Calculated properties

Task: estimate the PW6B95-D3(BJ) on a saddle from the learned potential OrbMol-v2 result for the gas-phase reaction of MoBr4 with Si2H6 giving the oxidative-addition product Mo(SiH3)2Br4 (remark: not checked against measurements; DFT didn't confirm this saddle).
Answer: electronic energy of the transition structure in step 2 of the 2-step singlet mechanism referenced to the isolated reactants 77.6 kJ mol⁻¹

Task: estimate the one-shot HSE06 on r²SCAN+rVV10 orbitals and geometries result for a substrate-free HfO2 film 6 cation layers thick, cut parallel to the (101) plane of the tetragonal P42/nmc crystal (indexed on a 3.6 × 3.6 × 5.2 Å cell, bare, doped with 1 Ce for Hf per 45 Å² cell, dopants in the middle layers) (remark: not checked against measurements).
Answer: solution energy (taking up fluorite CeO2 and giving off monoclinic HfO2) 0.310 eV per Ce

Q: What does DFT-PBEsol give for Sc-substituted Pbca ZrO2 (antipolar orthorhombic), Sc/(all cations) = 6.25%, compensating O vacancy site fraction = 1.56% (stress-free, Zr30Sc2O63 SQS supercell, one configuration) (remark: not checked against measurements)?
A: The shortest edge length of the pseudo-cubic unit cell is 5.022 angstrom, the intermediate edge length of the pseudocubic cell is 5.082 angstrom and the pseudocubic long-axis length is 5.239 angstrom.

Task: estimate the ωB97M-V/C-PCM//B3LYP-D4 result for the aqueous oxidation of the Ga-P bond of Ga(OH)2(H2O)-PH2 (a cluster model of GaP) by Cl2 (3 further explicit waters, etchant at 1 mol/L, multistep oxidation) (remark: this method missed its lab check; includes the metal's uptake of water; the metal may hold too few waters).
Answer: ΔG(separated reactants → reactant complex) at 25 °C -5.7 kJ mol⁻¹, Gibbs energy of the first intermediate relative to the separated reactants (with the bond whole and no new group other than water on the metal after the oxidant has split, 25 °C) -205.4 kJ/mol, Gibbs energy of the second intermediate relative to the separated reactants (with the bond whole and no new group other than water on the metal after the oxidant has split, 25 °C) -224.8 kJ/mol, Gibbs energy of the third intermediate relative to the separated reactants (with the bond whole and a new group other than water on the metal after the oxidant has split, 25 °C) -245.6 kJ/mol, Gibbs free energy of the fourth transition state (Ga-P bond cleavage) relative to the separated reactants at 25 °C -240.5 kJ mol⁻¹ and G(product complex) − G(separated reactants) at 25 °C -348.5 kJ mol⁻¹

Q: What does r²SCAN + a Boltzmann size-effect model give for B2 MgRh ((111) single crystal, in-plane transport perpendicular to [10-1], fully diffuse surface scattering (p = 0)) (remark: not checked against measurements; its bulk resistivity comes from a calculation that missed its lab check)?
A: The electrical resistivity as a 5 nm thin film at 295 K is 12.5 μΩ cm, the electrical resistivity as a 10 nm thin film at 295 K is 8.53 μΩ cm and the electrical resistivity as a 20 nm thin film at 295 K is 6.34 μΩ cm.

Q: What does LAK on r²SCAN geometries give for an In atom (neighbours O at 2.06, 2.09 and 2.19 Å; nearest metal In at 3.02 Å; 2.47 Å from the defect) with the most spin in its sphere at an O vacancy holding one H (charge 0; as H on metal; the missing O was bonded to 2 In and 2 Zn; nearest metals Zn at 1.9 Å, In at 2.0 Å, In at 2.5 Å, Zn at 2.8 Å and In at 3.5 Å) in InGaZnO4 (amorphous, quench rate = 270 K/ps) (remark: not checked against measurements; a learned potential made the glass; the isotropic part lacks core polarization; this form is never the stable one in HSE06)?
A: The isotropic part of the ¹¹⁵In hyperfine tensor is 4651 MHz, the ¹¹⁵In A-tensor principal value (smallest by absolute value) is 4540 MHz, the principal ¹¹⁵In hyperfine coupling constant of intermediate magnitude is 4542 MHz and the principal value of A(¹¹⁵In) with the largest magnitude is 4870 MHz.

Q: What does HSE06 on r²SCAN geometries give for an O atom (bonded to 3 Zn; 2.99 Å from the defect) at interstitial H (charge +1; as a hydroxyl; nearest metals Zn at 2.2 Å, Zn at 2.4 Å, Zn at 2.4 Å, Ga at 2.6 Å and Zn at 2.8 Å) in amorphous In-Ga-Zn oxide (In:Ga:Zn = 1:3:6) (remark: such values missed their lab check; a learned potential made the glass; includes a lasting rearrangement of the glass; the sign means little, as η is near 1)?
A: The ¹⁷O quadrupolar coupling constant C_Q is 2.99 MHz.

Q: What does RPBE//r²SCAN+rVV10 give for the etch step (*O)2SiF2 + HF(g) + H2O(g) → (*O)SiF3 + *OH + H2O(g) (HF breaking the Si-O back bond, with H2O as the proton's relay; once the site has reacted with 1 HF) on amorphous SiO2 with 4.1 OH per nm² (at a site where one Si atom starts bonded to F at 1.57, F at 1.57, O at 1.61, O at 1.61 Å, 1.45 nm² cell) (remark: r2SCAN+rVV10 missed its lab check on barriers; one patch of a glass that a learned potential made; one site of one small amorphous model; the surface is metastable, as it has a lower form)?
A: The ΔE‡ relative to the adsorbed state is 1.09 eV, the energy of the TS referenced to the separated reactants is 0.37 eV and the energy barrier of the back reaction from the adsorbed products is 1.27 eV.

Q: What does DFT (LDA) give for wz-Al0.75Sc0.25N alloyed with P at an anion fraction of 4.17% (single-domain, fully relaxed Al36Sc12P2N46 supercell, one special quasi-random structure) (remark: not checked against measurements)?
A: The stiffness matrix element C11 is 313 GPa, the stiffness matrix element C12 is 151 GPa, the stiffness matrix element C13 is 125 GPa, the stiffness matrix element C33 is 247 GPa and the stiffness matrix element C44 is 95 GPa.

Q: What does PBEsol on r²SCAN+rVV10 geometries give for a shorted capacitor of polar (Pca21) ZrO2 (001) between Ti-ended TiN(111) electrodes (8 cation planes thick, rock-salt TiN strained to fit the film, abrupt single-domain model, polarization counted from cubic fluorite) (remark: the same calculation in HSE06 missed its lab check; a band edge is near the Fermi level in r2SCAN+rVV10, so carriers may spill into the film)?
A: The electron SBH at the interface on the tail side of the polarization vector is 0.72 eV, the electron SBH at the interface on the head side of the polarization vector is 0.24 eV, the φBp at the interface where P points from the electrode into the film is 3.15 eV and the hole barrier Φh at the interface with positive bound polarization charge is 3.64 eV.

Task: estimate the rev-vdW-DF2 result for the IrF5/Ir(211) adsorption system.
Answer: minimum Ir(ads)-Ir(surf) bond distance 2.61 angstrom, shortest adsorbate-to-substrate F–Ir bond distance 2.11 angstrom and longest Ir–F bond in the adsorbed species 2.07 angstrom

Task: estimate the transition-state theory on r²SCAN+rVV10 result for the reaction Si-H + NH3 → Si-NH2 + H2 of one molecule with one Si-H bond in hydrogenated amorphous silicon carbonitride (SiCN:H) with 39% H (modelled as Si36N22C28H54) (at one 1.47 Å bond picked as typical, with the attacked Si bonded to 1 H and 3 N, and the leaving H to 1 Si) (remark: not checked against measurements; the glass is a bond-switching model; no tunnelling or back reaction).
Answer: decadic logarithm of the kinetic prefactor in s⁻¹ with the zero-point vibrational term at 25 °C 12.7, lg k at 400 °C (rate constant k in s⁻¹, reactant molecule already beside the bond) -5.0, log₁₀ k_eff (effective rate per bond in s⁻¹, equilibrium with 1 bar gas, 400 °C) -7.1, decadic logarithm of the kinetic prefactor in s⁻¹ with the zero-point vibrational term at 400 °C 11.3, lg k at 900 °C (rate constant k in s⁻¹, reactant molecule already beside the bond) 1.5 and log₁₀ k_eff (effective rate per bond in s⁻¹, equilibrium with 1 bar gas, 900 °C) -1.5

Task: estimate the r²SCAN + dilute-defect thermodynamics result for the point defect Ca_i in rhombohedral CaSi2 (R-3m) (most stable open-site configuration found, dumbbells excluded) (remark: not checked against measurements).
Answer: effective formation energy at 300 °C in the stoichiometric crystal 3.96 eV, apparent activation energy of defect formation at 300 °C for a 0.2 at.% Ca excess 1.99 eV and apparent activation energy of defect formation at 300 °C for a 0.2 at.% Si excess 4.95 eV

Q: What does RPBE//rev-vdW-DF2 give for SiFN(CH3)2 adsorbed on the Ni/Si-terminated NiSi(111) surface (remark: the same calculation in rev-vdW-DF2 missed its lab check; the surface itself rearranges)?
A: The formation energy against CH4(g), NH3(g), SiH4(g), HF(g) and H2(g) is 0.48 eV.

Task: estimate the harmonic transition-state theory on RPBE//rev-vdW-DF2 result for the decomposition of SiBr3* into SiBr2* and Br* over Si/Ti-terminated TiSi2(131) in the C54 phase (lattice constants ordered a < b < c) (remark: a reactant or product has no intact minimum; further bonds break past the saddle).
Answer: log₁₀ of the forward rate constant kf (s⁻¹) at 200 °C 12.1, log₁₀ of the forward rate constant kf (s⁻¹) at 300 °C 12.2 and log₁₀ of the forward rate constant kf (s⁻¹) at 400 °C 12.3

Q: What does r²SCAN + SOC + Boltzmann transport give for monoclinic AuAl (P2_1/m) (remark: the same calculation in r2SCAN missed its lab check)?
A: The phonon-limited resistivity at 373 K, xx component, along a is 27.1 μΩ cm, the ρyy at 373 K (phonon-limited, along b) is 21.3 μΩ cm, the zz component of the phonon-limited resistivity tensor at 373 K is 11.7 μΩ cm, the xz element of the intrinsic (phonon) resistivity tensor at 373 K is 0.987 μΩ cm and the ρph,avg at 373 K (average over directions) is 17.7 μΩ cm.

Q: What does r²SCAN+rVV10 with HSE06 band edges give for interstitial As in 3R-MoS2 (R3m) (in the growth that favours it most, with chemical potentials relative to the elements of 0 eV for As) (remark: a lower state may be missing; the defect may not keep this charge in a larger cell; not checked against measurements)?
A: The formation energy (charge -2, Fermi level at VBM) is 6.79 eV.

Task: estimate the r²SCAN+rVV10 result for the reaction Y* + 3 F* + H2(g) → Y vacancy + YHF2(g) + HF(g) at a top Y atom (originally bonded to 8 F) on (010) YF3 (1.66 nm² slab cell) (remark: this method missed its lab check on which materials etch).
Answer: overall reaction energy, normalized per atom removed 8.97 eV

Task: estimate the optB88-vdW//r²SCAN+rVV10 result for the reaction Si(nPr)(OMe)3 → C6H15O3Si* + H* (by C-H scission; Si(nPr)(OMe)3 = trimethoxy(propyl)silane) on clean copper (111) surface (in-plane cell area 1.48 nm²) (remark: r2SCAN+rVV10 missed its lab check on barriers).
Answer: ΔE‡ (from the adsorbed state) 1.56 eV and transition-state energy referenced to the reactants at infinite separation 0.47 eV

Task: estimate the HSE06-D3(BJ)//r²SCAN+rVV10 result for the reaction MoHOBr2* + H2 → MoH2Br2(OH)* on Si(100)-(2×1), with one H on each dimer atom, carrying the product of MoO2Br2 → MoOBr2(H)* + O* (with what it took from the surface in brackets) (in-plane cell area 1.18 nm²) (remark: not checked against measurements; a higher saddle may lie on the way).
Answer: ΔE‡ (from the adsorbed state) 1.53 eV and transition-state energy referenced to the reactants at infinite separation 1.44 eV

Task: estimate the DFT-HSE06 result for the point defect As_O in α-BeO (net charge -1 e).
Answer: on-site force constant of As along the softest direction 29.8 eV/Å², intermediate principal on-site spring constant k_mid of arsenic 29.8 eV/Å² and largest eigenvalue of the on-site force-constant matrix of As 29.9 eV/Å²

Task: estimate the r²SCAN+rVV10 result for (cyclopentadienyl)tris(dimethylamido)hafnium adsorbed on amorphous Ta2O5 surface bearing 4.7 OH groups per nm² (in-plane cell area 1.27 nm²) (remark: one patch of a glass that a learned potential made; the slab has a lower form).
Answer: closest approach of the molecule's N to any surface Ta atom 2.14 angstrom, closest approach of the molecule's Hf to any surface O atom 2.20 angstrom, maximum Hf-N bond elongation upon adsorption 14 % and net QTAIM (Bader) charge of the adsorbed species 0.21 e

Task: estimate the B2GP-PLYP-D3(BJ)//ωB97X-D3(BJ) result for the gas-phase dissociative electron attachment e⁻ + Ti(MeCp)Br3 → Ti(MeCp)Br2 + Br⁻ (remark: not checked against measurements).
Answer: thermodynamic threshold energy at 0 K 0.13 eV

Task: estimate the DFT-r2SCAN result for interstitial B in Al (Fm-3m).
Answer: point-defect relaxation volume from a 216-site supercell calculation 11.6 Å3 and shortest defect–Al distance 2.12 angstrom